DFT results

transition-state theory on r2SCAN+rVV10 gives pentakis(dimethylamido)tantalum adsorbed on a full inhibitor layer of butanethiol (bound by BuSH → C4H9S* + ½ H2; 5.7 per nm²) on clean ruthenium (0001) surface (1.57 nm² periodic slab model) (remark: not checked against measurements; with estimated vibrations) a log10(k_des/s⁻¹) for molecular desorption at 150 °C of 12.8.